PBE run on GeBi2Te4, freestanding sheet (remark: doubtful) finished: ionization potential = 4.6 eV
PBEsol run on BiSbSeTe2, freestanding sheet, biaxially strained in plane by +1% (remark: doubtful) finished: ionization potential = 5.2 eV
r2SCAN run on PbO, sheet finished: ionization potential = 4.8 eV
HSE06 run on Hf2TiSnS8 (hafnium titanium tin sulfide), freestanding sheet, biaxially strained in plane by +3.2% finished: ionization potential = 7.1 eV
PBEsol run on ordered W0.5Mo0.5S2, freestanding sheet, biaxially strained in plane by +0.5% finished: ionization potential = 5.8 eV
LDA run on CdCl2, sheet finished: ionization potential = 8.0 eV
LDA run on BiOBr, freestanding sheet finished: ionization potential = 7.7 eV
PBE run on BSb, freestanding sheet finished: ionization potential = 4.5 eV
HSE06 run on Hf2TiS6 (hafnium titanium sulfide), freestanding sheet, biaxially strained in plane by +1.5% finished: ionization potential = 6.8 eV
PBE run on GeSe, freestanding sheet, biaxially strained in plane by -1% finished: ionization potential = 4.4 eV
r2SCAN run on CdI2 (cadmium iodide), freestanding sheet finished: ionization potential = 6.7 eV
HSEsol run on ZrTiSn2S8 (zirconium titanium tin sulfide), freestanding sheet, biaxially strained in plane by +0.75% finished: ionization potential = 7.3 eV
r2SCAN run on ZrSSe, sheet, on the lattice of SnSSe (remark: doubtful) finished: ionization potential = 6.2 eV
PBE run on WSeTe, freestanding sheet finished: ionization potential = 4.8 eV
PBE+SOC run on HfZr2Se6 (hafnium zirconium selenide), freestanding sheet finished: ionization potential = 5.3 eV
HSE06@PBE run on InS (indium sulfide), freestanding sheet, +0.75% in-plane uniaxial strain perpendicular to the shortest lattice vector finished: ionization potential = 6.8 eV
PBEsol+SOC run on LiBr (lithium bromide), freestanding sheet finished: ionization potential = 7.2 eV
RPBE run on NaSbSeTe, sheet, +1.2% uniaxial strain along a shortest lattice vector finished: ionization potential = 5.0 eV
LDA run on SnPtS4 (tin platinum sulfide), freestanding sheet finished: ionization potential = 6.3 eV
HSE06@PBE run on HfSSe, freestanding sheet finished: ionization potential = 6.2 eV
PBE run on SnPt2S6 (tin platinum sulfide), freestanding sheet finished: ionization potential = 6.4 eV
revPBE run on HfZrSiGeTe8, freestanding sheet, +2% uniaxial strain along the shortest lattice vector finished: ionization potential = 4.8 eV
r2SCAN run on Sc2Pb2S5 (scandium lead sulfide), freestanding sheet finished: ionization potential = 6.5 eV
HSE06@PBE run on W3Se5S, freestanding sheet, biaxially strained in plane by +1% (remark: doubtful) finished: ionization potential = 5.3 eV
HSE06 run on ScSb3Te6, freestanding sheet (remark: doubtful) finished: ionization potential = 5.4 eV
r2SCAN run on ordered InSe0.75S0.25, freestanding sheet (remark: doubtful) finished: ionization potential = 6.3 eV
PBEsol run on BiSbSe2Te, freestanding sheet, biaxially strained in plane by +2% finished: ionization potential = 5.7 eV
PBE run on HfZrSeS3O2, freestanding sheet (remark: doubtful) finished: ionization potential = 5.3 eV
HSEsol run on Bi2ScIn3Sb2Te12, freestanding sheet, biaxially strained in plane by +1.5% (remark: doubtful) finished: ionization potential = 5.6 eV
PBE run on In2GaBi3S9 (indium gallium bismuth sulfide), freestanding sheet (remark: doubtful) finished: ionization potential = 6.5 eV
PBE run on ordered W0.5Mo0.5Te2, freestanding sheet finished: ionization potential = 4.8 eV
PBEsol+D3 run on CuI (copper iodide), freestanding sheet finished: ionization potential = 4.5 eV